Computed values

We ran r2SCAN on Sc$_3$Pd$_3$In$_2$Sn (Amm2) and found that its modulus of rigidity (G) is 44.0 GPa, its Young's modulus is 116 GPa, its Poisson's ratio is 0.32, its D$_{calc}$ is 7.67 g/cc, its bulk modulus is 106 GPa and its universal elastic anisotropy (A$_U$) is 0.59.
We ran r2SCAN on CaPdGaGe$_2$ (I4mm) and found that its atomic volume is 20 A^3/atom.
We ran r2SCAN on cesium hexafluorobismuthate (R$\bar{3}$) and found that its modulus of rigidity (G) is 6.7 GPa, its Young's modulus is 17.4 GPa, its Poisson's ratio is 0.29, its D$_{calc}$ is 5.04 g/cc, its bulk modulus is 14.1 GPa and its universal elastic anisotropy (A$_U$) is 3.5.
We ran r2SCAN on Na$_3$Tm$_2$ScO$_6$ (C2/m) (remark: 4f levels left out) and found that its calculated min. direct gap is 5.11 eV.
When AgCuOTe (P4/nmm) is calculated with r2SCAN, the calculated bandgap is 0.0 eV.
We ran r2SCAN on TlCu$_6$S$_4$ (I4/mmm) and found that its DOS(E$_F$) (with SOC) is 0.42 per eV per atom.
When K$_2$CuCl$_4$·2H$_2$O (P4$_2$/mnm) is calculated with r2SCAN+U, the Bader partial charge averaged over K sites is 0.87 e, the Bader partial charge averaged over Cu sites is 1.19 e, the Bader partial charge averaged over O sites is -1.24 e, the Bader partial charge averaged over H sites is 0.62 e and the Bader partial charge averaged over Cl sites is -0.74 e.
When Rb2(HTe)(SeH) (Pm) is calculated with r2SCAN+rVV10, the average electron effective mass is 0.50 m_0.